First-principles data

formula  space group  case  method  remark  r$_{min}$(C–Mg), charge state q = 0 [Å]  off-center displacement of C (charge state 0) [Å]  r$_{min}$(C–Mg), charge state q = -1 [Å]  off-center displacement of C (charge state -1) [Å]  r$_{min}$(C–Mg), charge state q = -2 [Å]  off-center displacement of C (charge state -2) [Å]
Mg$_3$CdTe$_4$  P-43m, cubic  C atom occupying a Te lattice site, an ordered alloy  DD-RSH-CAM  this charge state isn't settled  2.30  0.05  2.17  0.05  2.08  0.14